{"compound": "clean (100)-oriented TiN surface", "system": "Mo(C6H6)2 adsorbed on a full inhibitor layer of bis(dimethylamino)dimethylsilane (bound by SiMe2(NMe2)2 → SiC4H12N* + C2H6N*; 1.1 per nm²), less one molecule per cell,, 1.78 nm² cell", "method": "transition-state theory on optB88-vdW//r2SCAN+rVV10", "remark": "not checked against measurements; a structure isn't fully relaxed; its electronic state is in doubt; with estimated vibrations", "Arrhenius activation energy of molecular desorption (250 °C) [eV]": 0.91, "log10 of the rate constant of molecular desorption in s⁻¹ (150 °C)": 5.6, "log10 of the rate constant of molecular desorption in s⁻¹ (250 °C)": 7.7, "log10 of the rate constant of molecular desorption in s⁻¹ (350 °C)": 9.1}
{"compound": "InGaZnO4 in a low-density amorphous state at 5.53 g/cm³", "system": "O atom (bonded to 3 Ga; 2.17 Å from the defect) at an O vacancy (charge +2; the missing O was bonded to 1 In, 1 Ga and 1 Zn; nearest metals Ga at 2.0 Å, Zn at 2.1 Å, In at 2.3 Å, Ga at 2.6 Å and Ga at 3.3 Å)", "method": "r²SCAN", "remark": "such values missed their lab check; a learned potential made the glass; includes a lasting rearrangement of the glass", "quadrupole coupling C_Q of ¹⁷O [MHz]": 6.05, "field-gradient asymmetry η": 0.10}
{"compound": "solid Ti(C12H24N3)2Cl2 (C12H24N3 has SMILES CC(C)N=C([N-]C(C)C)N1CCCCC1)", "system": "molecular crystal, space group P-1, 2 formula units per primitive cell", "method": "r2SCAN-D4//rev-vdW-DF2", "remark": "the same calculation in rev-vdW-DF2 missed its lab check on differences between like compounds", "static sublimation energy (no vibrations) [kJ/mol]": 155.5, "sublimation enthalpy at 298 K (estimated as the static energy minus 2RT) [kJ/mol]": 150.5, "D4 dispersion part of the static sublimation energy [kJ/mol]": 100.9}
{"compound": "amorphous In-Ga-Zn oxide (In:Ga:Zn = 1:2:1)", "system": "Ga atom (bonded to 5 O; 3.56 Å from the defect) at interstitial H (charge -1; as H on metal; nearest metals Zn at 1.8 Å, In at 1.9 Å, Zn at 2.8 Å, Ga at 3.0 Å and Zn at 3.2 Å)", "method": "HSE06 on r2SCAN geometries", "remark": "such values missed their lab check; a learned potential made the glass; usually not the lowest form at this charge; includes a lasting rearrangement of the glass", "quadrupole coupling C_Q of ⁷¹Ga [MHz]": 14.1}
{"compound": "OH-terminated 4H-SiC(0001) (one OH per surface Si atom)", "system": "F atom (in HF, which has no bond to the surface; bonded to H; accepting an H bond from O, donating an H bond to O) of reacted F2 (split into F (on Si) and HF (with H from the slab, with no bond to the surface)), coverage 1.02 per nm²", "method": "HSE06 ΔSCF on r2SCAN+rVV10 geometries", "remark": "an idealized termination; other products may be lower", "core-level F 1s binding energy (from the vacuum level of the adsorbate-free surface, calibrated to one measured line) [eV]": 690.55}
{"compound": "hexagonal La2O3", "system": "substitutional sulfur impurity at the oxygen site, on the 1a site with 6 La + 6 O neighbours at a mean 2.94 Å", "method": "r²SCAN", "remark": "this charge state isn't settled", "distance from the S atom to its nearest neighbour, O (charge +2) [Å]": 1.71, "displacement of the S atom from the lattice site (charge +2) [Å]": 0.05}
{"compound": "diamond cubic Si", "system": "defect pair of a silicon vacancy and a substitutional boron dopant, charge 0, spin 1/2, about Cs symmetry, nucleus: Si with 4 Si at 2.36 Å, 5.89 Å from the atom with the most spin", "method": "HSE", "remark": "the isotropic part lacks core polarization", "isotropic ²⁹Si hyperfine coupling a [MHz]": -11.8, "axial ²⁹Si hyperfine coupling b (A∥ = a + 2b) [MHz]": -1.59}
{"compound": "loss of one H atom from adsorbed HCHO to the Ru(10-11) surface, leaving HCO* and H*", "method": "r2SCAN+rVV10//rev-vdW-DF2", "remark": "the same calculation in rev-vdW-DF2 missed its lab check", "activation barrier from the adsorbed reactant [eV]": 0.11, "energy of the transition state relative to the gas-phase reactant [eV]": -2.13}
{"compound": "a-ZrO2/a-Al2O3 stack", "system": "mean line of the regular O atoms inside the amorphous ZrO2 in a stack", "method": "PBEsol on HSE06 geometries", "remark": "one small model of the interface", "standard deviation over atoms of the initial-state O 1s shift [eV]": 0.19}
{"compound": "2L MoS2 (R-type, AbA BcB → AbA CaC sliding)", "system": "under a vertical pressure of 2 GPa, sites lettered from the bottom, anions in capitals", "method": "r2SCAN+rVV10", "remark": "not checked against measurements", "lattice constant (fixed at the lone layer's) [Å]": 3.171, "change in the electrostatic potential step (vacuum above minus below) [mV]": 165.1, "switchable 2D polarization (half the magnitude of the change in the vertical dipole per area) [pC/m]": 0.731, "sliding barrier [meV per unit cell]": 25.49, "sliding barrier per area [meV/Å²]": 2.926, "peak interlayer shear stress [MPa]": 802}
{"compound": "Al2Ca", "space_group": "Fd-3m", "system": "random substitution of calcium by aluminum, 5.9 per 100 lattice sites, or 18% of the Ca sites", "method": "GGA-PBEsol", "density [g/cm³]": 2.50, "volume change from the perfect crystal with as many sites (uncertain by 0.5 points or more) [%]": -2.7}
{"compound": "a-InGaZnO (In:Ga:Zn = 1:1:4)", "system": "O atom (bonded to 1 Ga and 3 Zn at 1.87 to 2.14 Å), defect-free, quenched sample 1", "method": "r2SCAN with semicore states", "remark": "such values missed their lab check; a learned potential made the glass", "quadrupole coupling C_Q of ¹⁷O [MHz]": 2.70}